Simulation summary

According to r2SCAN, NbWZr [Imma] has a calculated density of 10.56 g/cm³, an E_compound − E_competing phases of 37 meV per atom, an atomization energy per atom of 6.73 eV/atom and an electronic density of states at the Fermi level N(EF) of 1.01 per eV per atom. At the r2SCAN level, MoRh2 [Pnma] shows a bulk elastic modulus of 291 GPa. According to r2SCAN+rVV10, GeC6As2H18Cl4 [P21/c] has an average volume per atom of 11 Å^3/atom. At the r2SCAN+U level, PbMg7Ni16O32 [C2] shows a G-modulus of 58 GPa and a Young's modulus (Y) of 156 GPa.